At the r²SCAN level, an In atom (neighbours O at 2.04, 2.25 and 2.36 Å; H at 1.92 Å; nearest metal In at 3.30 Å; 1.8 Å from the defect) with the most spin in its sphere at an O vacancy holding one H (charge 0; as H on metal; the missing O was bonded to 2 In and 1 Zn; nearest metals In at 1.8 Å, In at 2.0 Å, In at 2.6 Å, Ga at 3.2 Å and Ga at 3.3 Å) in melt-quenched amorphous InGaZnO₄ (quench rate 270 K/ps) (remark: a learned potential made the glass; this form is never the stable one in HSE06) shows a N_s↑ − N_s↓ in the atom's PAW sphere of 0.135 electrons, an atomic p spin population (PAW sphere) of 0.094 electrons and a d-projected spin population within the atomic PAW sphere of 0.002 electrons.